Calculated properties

Formula & Case & Functional & Remark & Coadsorption energy E_coads of both reactant molecules (negative = bound) [eV] \\
\hline
amorphous Si3N4 with NH2 and NH surface densities of 4.3 and 4.3 nm⁻² & etch step (*N)SiF3 + HF(g) + H2O(g) → *NH + H2O(g) + SiF4(g) (HF breaking the last Si-N back bond, with H2O as the proton's relay; once the site has reacted with 2 HF; the site also has a dative bond to *NH2), target Si starting with three Si–F bonds (1.61, 1.61, 1.63 Å) and two Si–N bonds (1.72, 2.15 Å), 1.72 Å bond severed, in-plane cell area 1.16 nm² & HSE06-D3(BJ)//r2SCAN+rVV10 with a CCSD(T) cluster correction & not checked against measurements; one patch of a glass that a learned potential made; one site of one small amorphous model; the surface is metastable, as it has a lower form & -1.22 \\